With r2SCAN, we obtain for MgHfPt2Bi2 (110) [I-42d, no. 122] (6.8 Å thin film) (remark: doubtful: it includes the strain energy of another functional's geometry) a surface formation energy of 1.1 J/m2.

With HSE06, we obtain for Ca2Pt2GaSn3 (010) [Cm, no. 8] (4.4 Å thin film) (remark: doubtful: it includes the strain energy of another functional's geometry) a surface formation energy of 0.9 J/m2.

Calculations on the (110) surface of Y3PdZn2 [P4/mmm] (7.5 Å film) with PBEsol yield a surface formation energy of 1.2 J/m2.

Calculations on SrCuAs (11-20) [P-6m2, no. 187] (10.4 Å thin film) with r2SCAN+SOC yield a surface formation energy of 0.9 J/m2.

Calculations on the (110) surface of ZrIr2Zn [Fm-3m] (8.9 Å film) with rev-vdW-DF2 (remark: doubtful: it includes the strain energy of another functional's geometry) yield a surface formation energy of 2.2 J/m2.

With vdW-DF, we obtain for the (010) surface of InGa2P2Sb [Cm] (8.2 Å film) (remark: doubtful: it includes the strain energy of another functional's geometry) a surface formation energy of 0.6 J/m2.

Calculations on YZn3 (001) [Pnma, no. 62] (14.9 Å thin film) with LDA (remark: doubtful: it includes the strain energy of another functional's geometry) yield a surface formation energy of 1.4 J/m2.

Calculations on PbTe2 (001) [Pnnm, no. 58] (9.5 Å thin film) with rev-vdW-DF2 yield a surface formation energy of 0.3 J/m2.

With HSE06, we obtain for TlCuZrSe3 (110) [Cmcm, no. 63] (7.4 Å thin film) a surface formation energy of 0.4 J/m2.

With PBEsol, we obtain for BaYZn2Ge2 (11-20) [P-3m1, no. 164] (4.2 Å thin film) a surface formation energy of 1.1 J/m2.

Calculations on the (110) surface of Ca3LaGe2 [Pmc21] (12.7 Å film) with r2SCAN yield a surface formation energy of 0.9 J/m2.

With WC, we obtain for the (110) surface of CoCu3Al4 [P4/mmm] (8.2 Å film) (remark: doubtful: it includes the strain energy of another functional's geometry) a surface formation energy of 1.5 J/m2.

With r2SCAN, we obtain for Ba3Ga4Si2 (110) [C2/m, no. 12] (12.1 Å thin film) a surface formation energy of 0.8 J/m2.

Calculations on the (11-20) surface of BaRh2Zn [R-3m] (8.8 Å film) with LDA (remark: doubtful: it includes the strain energy of another functional's geometry) yield a surface formation energy of 1.3 J/m2.

Calculations on CsCuS (100) [Cmcm, no. 63] (10.5 Å thin film) with PBEsol yield a surface formation energy of 0.3 J/m2.

With HSE06, we obtain for Cu2HgSiS3Se (010) [Cm, no. 8] (3.9 Å thin film) a surface formation energy of 0.4 J/m2.